Calculated properties

zinc-blende CdTe [#216], (110) surface plane, 4.5-Å-thick slab by SevenNet-l3i5 (machine-learned potential) → surface energy per unit area 0.1 J m-2
LaYO3 [#156], (11-20) surface plane, 7.6-Å-thick slab by PET-OMat-S (machine-learned potential) → surface energy per unit area 1.0 J m-2
Ba2CaB2O6 [#12], (100) surface plane, 12.6-Å-thick slab by PW91 (remark: doubtful: it includes the strain energy of another functional's geometry) → surface energy per unit area 0.8 J m-2
VWGe2Si2 [#65], (010) surface plane, 16.1-Å-thick slab by GGA-PBEsol (remark: doubtful: it includes the strain energy of another functional's geometry) → surface energy per unit area 2.0 J m-2